DFT results

Al-doped, O-deficient tetragonal HfO2 (P42/nmc) with Al on 6.25% of cation sites and compensating vacancies on 1.56% of O sites, in-plane cell vectors of the polar phase's (001) plane scaled by -2% biaxial strain, own orientation of lowest energy, one special quasi-random Hf30Al2O63 cell
functional: DFT-PBEsol
remark: the same calculation in r2SCAN+rVV10 missed its lab check; the tetragonal cell is distorted, and is tetragonal only on average
⟨ε^S⟩, static relative permittivity: 27.7
mechanically clamped static dielectric constant in the film's thickness direction, with the fourfold axis in that direction: 21.2
smallest principal value of ε_r^S (static): 20.6
intermediate principal clamped static permittivity ε^S: 30.2
maximum principal value of the clamped static dielectric tensor (constant strain): 32.2

Y-doped rutile TiO2 with 1 Y replacing Ti and 1 interstitial Li per 8 formula units, energetically most favorable arrangement found, no external stress, P1 space group, axes of the rutile parent cell with a ≤ b, single-domain fixed-cell response at 0 K
functional: DFT-PBEsol
remark: the same calculation in r2SCAN+rVV10 missed its lab check; the cell is polar, so this may be a frozen ferroelectric's response; undoped rutile TiO2 comes out much too soft
Tr(ε_static)/3: 53.2
ε_s along a: 37.7
static dielectric constant along b: 48.7
total (ionic + electronic) dielectric constant in the c direction: 73.2

tetragonal (P42/nmc) HfO2, clamped to the polar phase's (001) plane at -3% biaxial strain, in its own lowest orientation
functional: DFT-PBEsol
remark: the same calculation in r2SCAN+rVV10 missed its lab check
⟨ε^S⟩, static relative permittivity: 55.1
mechanically clamped static dielectric constant in the film's thickness direction, with the fourfold axis in that direction: 17.5
smallest principal value of ε_r^S (static): 17.5
intermediate principal clamped static permittivity ε^S: 62.3
maximum principal value of the clamped static dielectric tensor (constant strain): 85.7

Sc-doped t-HfO2 (P42/nmc) with 6.25% cation substitution, 1.56% charge-compensating and 3.12% uncompensated O vacancies per O site, zero external stress, random alloy modelled by one Hf30Sc2O61 SQS
functional: hybrid DFT (HSE06)
remark: the same calculation in r2SCAN+rVV10 missed its lab check; the tetragonal cell is distorted, and is tetragonal only on average
⟨ε^S⟩, static relative permittivity: 25.4
smallest principal value of ε_r^S (static): 19.7
intermediate principal clamped static permittivity ε^S: 26.2
maximum principal value of the clamped static dielectric tensor (constant strain): 30.3

polar orthorhombic (Pca2_1) HfO2, Y on 3.12% of cation sites, Sc on 3.12% of cation sites, compensating O vacancies on 1.56% of O sites, zero external stress, random alloy modelled by one Hf30YScO63 SQS
functional: r²SCAN+rVV10
⟨ε^S⟩, static relative permittivity: 20.8
κ along the long axis a (static, fixed strain): 18.5
static dielectric constant along b at fixed strain: 22.2
polar-axis (c) static dielectric constant, strain-clamped: 21.6

monoclinic (P21/c) Hf0.5Zr0.5O2 with Ga on 6.25% of the cation sites and compensating vacancies on 1.56% of the O sites, stress-free, one quasi-random Hf15Zr15Ga2O63 cell
functional: DFT (r2SCAN)
⟨ε^S⟩, static relative permittivity: 18.6
smallest principal value of ε_r^S (static): 15.7
intermediate principal clamped static permittivity ε^S: 19.3
maximum principal value of the clamped static dielectric tensor (constant strain): 20.9

rutile TiO2, (111) film strained 25% of the way to the lattice of RuO2, space group C2/m, the ideal rutile cell's axes a ≤ b, single domain at 0 K and fixed strain
functional: DFT (LDA)
remark: the same calculation in r2SCAN+rVV10 missed its lab check; undoped rutile TiO2 comes out much too soft
Tr(ε_static)/3: 253
through-thickness static relative permittivity: 297
ε_s along a: 208
static dielectric constant along b: 208
total (ionic + electronic) dielectric constant in the c direction: 341

perovskite cell of 8 CaTiO3 units with 2 of its titanium atoms replaced by hafnium, one SQS supercell relaxed to zero stress, P21 symmetry, a_pc ≤ b_pc ≤ c_pc, monodomain, fixed-strain response at T = 0 K
functional: DFT (LDA)
remark: the same calculation in r2SCAN+rVV10 missed its lab check; functionals disagree over twofold along one direction; r2SCAN+rVV10 overestimates undoped CaTiO3's permittivity
Tr(ε_static)/3: 129
ε_s along a: 191
static dielectric constant along b: 81.4
total (ionic + electronic) dielectric constant in the c direction: 115